Simulation summary

According to ωB97M-V//ωB97X-D3(BJ), the removal of one fluorine atom from an isolated CHF2Br molecule to leave CHFBr (remark: not checked against measurements) has a bond dissociation energy at 0 K of 5.06 eV.
According to r2SCAN meta-GGA, a substitutional Al impurity at the Ga site next to an In vacancy defect in GaInO4Zn (P2/m) (row-type Ga/Zn order, net charge -3, at the In position surrounded by 6 O between 2.15 and 2.21 Å away) has a Bader charge of O (one atom 1.2 Å from the defect's centre) of -1.42 e, a Bader charge of O (one atom 1.9 Å from the defect's centre) of -1.43 e, a Bader charge of O (mean over 2 atoms 2.8 Å from the defect's centre) of -1.27 e, a Bader charge of In (one atom 2.8 Å from the defect's centre) of 1.94 e, a Bader charge of In (one atom 2.9 Å from the defect's centre) of 1.93 e and a Bader charge of O (one atom 3.0 Å from the defect's centre) of -1.43 e.
According to ωB97X-D3(BJ), gaseous W(CO)4(PH3)⁻ (doublet, anion of: tetracarbonyl(phosphine)tungsten) has a highest Hirshfeld spin population on one carbonyl ligand of 0.25 and a Hirshfeld spin population on the phosphine ligand of 0.09.
According to r2SCAN+rVV10, the etch step (*Ge)(*GeH)(*Si)SiH + F2(g) → (*GeH)(*Si)SiHF + *GeF (F2 breaking the Si-Ge back bond) on H/Si0.5Ge0.5(100)-(2×1) at a coverage of one H on each dimer atom (scission of the 2.40 Å bond at the Si center initially coordinated by one H (1.49 Å), one Si (2.36 Å) and two Ge (2.40, 2.45 Å), 1.22 nm² cell) (remark: its k-points omit Γ, so the gap may be too wide; one random arrangement of the alloy) has a highest occupied level of the slab (before the step, relative to vacuum) of -5.06 eV, a lowest unoccupied level of the slab (before the step, relative to vacuum) of -3.38 eV, a highest occupied level of the slab (after the step, with any gaseous product gone, relative to vacuum) of -5.38 eV and a lowest unoccupied level of the slab (after the step, with any gaseous product gone, relative to vacuum) of -3.58 eV.
According to DFT (PBEsol), wurtzite GaN with Y on 8.33% of the cation sites (stress-free, one quasi-random Ga44Y4N48 cell, single domain) (remark: the same calculation in r2SCAN+rVV10 missed its lab check) has a piezoelectric constant d33 of 5.1 pm/V, a piezoelectric constant d31 of -2.4 pm/V, a piezoelectric constant d15 of -3.7 pm/V and a piezoelectric constant d33,f of a clamped film (along c) of 3.52 pm/V.
At the r2SCAN+rVV10 level, Ru(EtCp)2 adsorbed on hydroxylated wurtzite ZnO(10-10), with 3.0 terminal OH, 3.0 bridging OH and 3.0 H2O per nm² (molecular adsorbate, areal density 0.75 nm⁻²) shows a shortest nonbonded distance from adsorbate Ru to surface H of 2.67 Å and a largest change in Ru-C bond length on adsorption of 0.017 Å.
At the ωB97M-V//ωB97X-D3(BJ) level, the gas-phase dissociative electron attachment e⁻ + MoCp2(OMe) → MoCp2⁻ + OCH3 (remark: not checked against measurements) shows a thermochemical threshold energy at 0 K of 2.19 eV.
At the r2SCAN meta-GGA level, Ga2O3 (C2/m) (β-gallia-type structure, axes b < c < a, β = 104°, in shear on (100) along [00-1], other stresses relaxed) shows a strain energy (at 1.4% shear strain) of 0.5 meV/atom, a strain energy (at 3.5% shear strain) of 3.3 meV/atom, a strain energy (at 7% shear strain) of 13.5 meV/atom, a strain energy (at 10.5% shear strain) of 30.2 meV/atom, a strain energy (at 14% shear strain) of 53.7 meV/atom and a strain energy (at 17.5% shear strain) of 83.3 meV/atom.
According to PBE0-D3(BJ)/SMD//B3LYP-D4, the aqueous reaction H2O + [B(OH)3(OSiH3)]⁻ → [B(OH)4]⁻ + SiH3(OH) (1 molar in pure water, molecules treated as undissociated, explicit solvent omitted) (remark: checked against only a few measurements) has a Gibbs energy of reaction at 25 °C of 5.8 kJ/mol.
At the HSE06 on r2SCAN geometries level, Fd-3m Si_(1−x)Sn_x with x = 1.85% (9.2×10²⁰ substitutional Sn atoms per cm³) (non-SOC calculation, ordered array of neutral impurities, host at its undoped r2SCAN lattice constants) (remark: not checked against measurements) shows a dopant scattering potential for electrons (rms matrix element times cell volume, between states 1.09 Å⁻¹ apart and 0.14 eV from the band edge) of 6 eV Å³.
According to HSE06 hybrid DFT, N-for-O substitution in a monoclinic HfO2(001) stack with TaN(001) electrodes on both sides (in the m-HfO2 dielectric, 8.9 Å from the terminating plane of the electrode at interface 1, first shell of 3 Hf, density per area 7.5×10¹³ cm⁻²) (remark: one site in one model) has a charge state at the electrode's Fermi level of -1 e and a length of the N atom's shortest bond, to Hf of 1.99 Å.
At the HSE06 hybrid DFT level, polar Pca2₁ HfO2 containing Y on 18.8% of cation sites together with compensating O-site vacancies on 4.69% of O sites (fully relaxed (zero stress), one Hf26Y6O61 SQS realization, single ferroelectric domain, Voigt axes 1 ∥ long lattice vector and 3 ∥ P counted from fluorite) (remark: not checked against measurements; the polar phase is strongly distorted) shows a piezoelectric constant d33 of -0.3 pm/V, a piezoelectric constant d31 of 1.1 pm/V, a piezoelectric constant d32 of -0.5 pm/V, a piezoelectric constant d15 of 3.9 pm/V, a piezoelectric constant d24 of 8.0 pm/V and a piezoelectric constant d33,f of a clamped film (along c) of -0.06 pm/V.
According to r2SCAN+rVV10, the reaction [S]* + HfCl4 → Cl* + [S]HfCl3* at a full inhibitor layer of benzenethiol (bound by PhSH → C6H5* + S* + ½ H2; 2.0 per nm²) on bare W(110) surface (1.48 nm² supercell) (remark: not checked against measurements) has a transition-state energy (relative to the separated reactants) of -1.17 eV, an activation barrier (from the adsorbed state) of 0.14 eV, a reaction energy (from the separated reactants to the adsorbed products) of -1.29 eV and a reaction energy (from the separated reactants to the separated products) of 3.69 eV.
According to optB88-vdW//rev-vdW-DF2, the elementary step MoBr4* + * → MoBr3* + Br* on tetragonal MoSi2(112) with Si termination (remark: this method puts whole depositions too far uphill) has a reaction energy (each species adsorbed separately) of -1.90 eV.
According to ωB97M-V//r2SCAN+rVV10, SiMe3(OH) adsorbed on Si(100)-(2×1), with one OH and one H on each dimer, and every OH on the same side of the row (molecular adsorbate, areal density 0.85 nm⁻²) (remark: not checked against measurements) has an adsorption energy (negative if bound) of -0.83 eV.
At the ωB97M-V//ωB97X-D3(BJ) level, the gas-phase dissociative ionization e⁻ + Rh(acac)(CO) → Rh(acac) + CO⁺ + 2 e⁻ (acac: acetylacetonato) (remark: not checked against measurements; a ground state's spin is unsure; spin-contaminated) shows a thermochemical threshold energy at 0 K of 16.22 eV.
At the LAK on r2SCAN geometries level, an O atom (of a hydroxyl; neighbours Ga at 1.86 Å (which has 4 O), In at 2.09 Å (6 O); H at 1.034 Å; 1.03 Å from the defect) at interstitial H (charge +1; as a hydroxyl; nearest metals Ga at 2.5 Å, Ga at 2.5 Å, In at 2.6 Å, Ga at 2.7 Å and In at 3.1 Å) in non-crystalline In–Ga–Zn oxide with [In]:[Ga]:[Zn] = 2:2:1 (remark: such values missed their lab check; a learned potential made the glass) shows a quadrupole coupling C_Q of ¹⁷O of 5.59 MHz and a field-gradient asymmetry η of 0.33.
At the rev-vdW-DF2 level, the fragmentation of surface-bound Al(iPr-amd)I2 into AlI2 and iPr-amd adsorbates on the (110) face of CoAl (Al/Co-terminated) (iPr-amd: N,N'-diisopropylacetamidinate) (remark: this method puts whole depositions too far uphill; an adsorbate has partly split; a bond is so stretched that an adsorbate may be little more than its pieces) shows a reaction energy (each species adsorbed separately) of 0.88 eV.
According to rev-vdW-DF2, the reaction of adsorbed N,N'-diisopropylacetamidinate with adsorbed HCOOH to give adsorbed N,N'-diisopropylacetamidine and adsorbed HCOO on Cu(111) (HiPr-amd: N,N'-diisopropylacetamidine, iPr-amd: N,N'-diisopropylacetamidinate) (remark: not checked against measurements) has a reaction energy (each species adsorbed separately) of -0.55 eV.
According to r2SCAN meta-GGA, BAs (F-43m) (in shear on (111) along [-1-12], other stresses relaxed) has a lowest phonon frequency (over a small supercell's wavevectors without the translations, negative if imaginary, at 24.5% shear strain) of 3.80 THz.
According to detailed balance with unit sticking on rev-vdW-DF2, CH3CH2CH3 on the (111) surface of iridium (remark: this method missed its lab check on binding energies) has a log10 of the desorption rate constant in s⁻¹ (200 °C) of 11.1, a log10 of the desorption rate constant in s⁻¹ (300 °C) of 11.7 and a log10 of the desorption rate constant in s⁻¹ (400 °C) of 12.2.
At the B2GP-PLYP-D3(BJ)//ωB97X-D3(BJ) level, ion-pair production in the gas phase (e + SiFI2 → SiI2⁺ + F⁻ + e) (remark: not checked against measurements) shows a thermochemical threshold energy at 0 K of 9.93 eV.
According to harmonic transition-state theory on r2SCAN+rVV10//rev-vdW-DF2, the reaction Ru(EtCp)2* → Ru(cyclo[C(CHCH3)CHCHCHCH])(EtCp)* + H* on Ru(0001) (remark: the same calculation in rev-vdW-DF2 missed its lab check on barriers) has a log10 of the forward rate constant in s⁻¹ (200 °C) of 10.2, a log10 of the forward rate constant in s⁻¹ (300 °C) of 10.8, a log10 of the forward rate constant in s⁻¹ (400 °C) of 11.1, a log10 of the backward rate constant in s⁻¹ (300 °C, per site at unit coverages) of -9.3 and a log10 of the reaction probability per collision from the gas (300 °C) of 0.0.
According to HSE06 hybrid DFT, a freestanding β-phase ZrNCl monolayer with one Cl atom replaced by N (remark: such values missed their lab check) has a transition level above valence band (0/-2) of 2.14 eV, a transition level below conduction band (0/-2) of 0.75 eV and a transition level relative to the vacuum level (0/-2) of -5.29 eV.